crystal, space group, system, method, remark, result
Y8Cu5AuZn2, I4/mmm, -, BEEF-vdW, doubtful: it includes the strain energy of another functional's geometry, ΔHf -0.36 eV/atom
HfVS2Se2, -, isolated sheet, DFT-PBEsol, -, electronic DOS in a window of about ±0.4 eV centered on the Fermi energy 0.508 states/eV per atom; spin polarization near EF 62.87 %; largest local spin magnetic moment μ_spin 1.023 μB
tetragonal LaInO (lanthanum indium oxide), #129, "neutral In-on-La antisite, supercell of 24 atoms", optPBE-vdW, -, electronic DOS in a window of about ±0.4 eV centered on the Fermi energy 0.396 states/eV per atom
monoclinic Sr2CuP2O8, #12, "neutral O-site vacancy (site 1 of 3), 26-atom cell, chemical potentials of the pure elements", SevenNet-0+D3(BJ) (machine-learned potential), not the ground state, formation energy 4.62 eV
Sc3Ir2Co, P-3m1, "Zr substituting for Sc (next to 1 Co and 7 Ir), 16.7% Zr", MN15-L, "doubtful: the average over energy may be far from the value at the Fermi level itself, and can even change the other way", spin polarization near EF 35.05 %
triclinic H2InPO5, #2, -, DFT-r2SCAN, -, theoretical VBM–CBM gap 4.35 eV
Ca2Ir4ZnGa3, P-4m2, "neutral Ga-on-Ir antisite (site 3 of 3), 30-atom cell", HSE03, -, electronic DOS in a window of about ±0.4 eV centered on the Fermi energy 0.347 states/eV per atom
tetragonal Sc-Hf-Ru-Co compound ScHfRuCo, #99, -, DFT-r2SCAN, -, electronic DOS in a window of about ±0.2 eV centered on the Fermi energy 0.340 states/eV per atom; Fermi velocity averaged over the Fermi surface 5.185 10⁵ m/s; spin polarization near EF 29.81 %; GH 81.04 GPa; Young's modulus E in the Hill approximation 205.7 GPa; elastic stiffness constant C11 298.1 GPa
monoclinic CsAlTe2 (cesium aluminum telluride), #15, "(100) facet, 11.1 Å thick", MS0, -, CBM depth below vacuum 2.45 eV
tetragonal Ba-Ca-Ag compound Ba4CaAg (110) surface, #123, 5.8 Å thick, HISS, -, electronic DOS in a window of about ±0.2 eV centered on the Fermi energy 1.138 states/eV per atom
monoclinic Sc5Te8 (scandium telluride), #12, -, DFT-r2SCAN, -, length of lattice vector a 13.67 Å; cell length b 8.269 Å; c 9.794 Å
tetragonal Hf-Ti-Ir-Zn compound HfTiIr4Zn2, #123, "Mn at the Ti position, sublattice concentration 1/4", DFT-PBEsol, -, energy of substitution 2.01 eV
rhombohedral As2SSe2, #166, "neutral As-on-S antisite, 35-atom cell, chemical potentials of the pure elements", OFR2, doubtful: it includes the strain energy of another functional's geometry, formation energy 1.03 eV
rhombohedral Lu2Te3 (lutetium telluride), #148, "(11-20) facet, 14.6 Å thick", HISS, -, ionization potential 6.39 eV
orthorhombic RbHS (100) surface, #63, 9.8 Å thick, BLYP, -, CBM depth below vacuum 1.27 eV
USeO5, P21/m, "S substituting for O (site 1 of 3), 1 in 20", rVV10, -, energy of substitution 2.59 eV
monoclinic Pt-Pd compound Pt2Pd5, #12, -, PET-OMAD-S (machine-learned potential), -, volume 14.6 Å^3/atom
orthorhombic InAl2NP2, #44, "neutral P-site vacancy, supercell of 30 atoms", r2SCAN+D3(BJ), -, net μ_spin per cell 1 μB; largest local spin magnetic moment μ_spin 0.107 μB
Ga2PSb, I-42d, "S substituting for P, 1 in 10", DFT-r2SCAN, -, length of lattice vector a 5.814 Å; c 11.54 Å; average of the 4 shortest interatomic distances from the doping site 2.478 Å; volume change per atom 1.055 %
orthorhombic H2HgNCl, #51, "neutral native N interstitial, 40-atom cell, chemical potentials of the pure elements", PET-OMat-S+D3(BJ) (machine-learned potential), -, formation energy 2.24 eV
tetragonal BaPd2PAs, #139, "neutral As-site vacancy, supercell of 30 atoms", DFT-r2SCAN, -, average outward displacement of the defect's nearest neighbors 0.007 Å; largest displacement of a host atom 0.541 Å
Sc-Ni-Ga compound Sc2NiGa, -, "thin (110)-oriented layer, ~9 Å thick, indexed on the ordered crystal's axes, outermost Ni replaced by Pd", HISS, -, work function Φ 3.81 eV
orthorhombic K2HfH2F4, #38, -, DFT-r2SCAN, -, ΔHf -2.61 eV/atom
Sc4Co, I4/m, -, DFT-PBEsol, -, ΔHf -0.14 eV/atom